Calculated properties

Within PBEsol, the (100) surface of MnFeB2 (Pmn21) (8.9 Å film) is found to have a mean nearest-neighbor separation of 1.928 Å, a geometric slab thickness excluding atomic radii of 7.394 Å and a shortest interatomic distance of 1.751 Å. Within PBEsol+D3, Hg2ZnTe2S (Cm, #8) is found to have an arithmetic mean of the Voigt and Reuss shear moduli of 17.34 GPa, a Hill-averaged Young's modulus of 47.80 GPa, a maximum zone-centre vibrational frequency of the computational cell of 338.5 cm^-1, a VRH Poisson's ratio of 0.379, a longitudinal sound speed in the polycrystalline material of 3.423 km/s and a transverse elastic wave velocity in the polycrystal of 1.513 km/s. A freestanding sheet of berndtite (SnS2) (P-3m1, #164) (number of layers: 1) was studied in PBE+D3(BJ), where its conduction-band effective mass equals 0.38 mₑ. alpha-quartz SiO2 (0001) (P3_221, #154) (film thickness 7.3 Å) was studied in HSE06@PBE, where its electron affinity χ equals 4.34 eV. Measurements on SiO2 (amorphous) find an electron affinity of 0.9 eV (300 K, approximate).